DFT results

We ran r2SCAN on a Ga atom (bonded to 4 O; 2.79 Å from the defect) at an O vacancy holding one H (charge -1; as H on metal; the missing O was bonded to 1 In, 1 Ga and 1 Zn; nearest metals Ga at 1.8 Å, Zn at 1.9 Å, In at 2.6 Å, Ga at 2.8 Å and Ga at 3.4 Å) in amorphous InGaZnO4 of low density (5.53 g/cm³) (remark: not checked against measurements; a learned potential made the glass; metals trap two of the electrons, and in HSE06 such forms are almost never as stable as charge +1; without the cell's charged background, about 0.2 eV higher per unit of positive charge; with the core hole its sign may differ) and found that its initial-state Ga 1s binding-energy shift (relative to its element's mean in the defect-free film) is 0.36 eV and its initial-state Ga 1s binding-energy shift (relative to the same atom without the defect) is -0.11 eV.